First-principles data

r2SCAN+rVV10 gives a chalcopyrite MgSnAs<sub>2</sub>(0 0 1) slab (top layer half a layer of As, then MgSn) a surface energy γ of 0.9 J/m². r2SCAN meta-GGA gives the (121) surface of Co4Ga (I4/m) (ending in Co4Ga over Co4Ga) a surface energy γ of 1.9 J/m².